Simulation summary

Formula & Space group & System & Functional & Remark & Result \\
\hline
Na2LiRh3O6 & C2/m & (010) surface, 14.1 Å film & r2SCAN & - & electron affinity χ 3.43 eV \\
DyTaO4 & P2/c & - & PBEsol & not the ground state & net spin moment 0.83 Bohr magnetons per atom \\
SnGe$_2$O$_6$ & C2 & - & HSE06@PBE & - & calculated bandgap energy 4.23 eV \\
titanium phosphide(11$\bar{2}$0) surface & P6$_3$/mmc & 8.6 Å film & PBEsol & - & γ$_{surf}$ 1.98 J/m^2 \\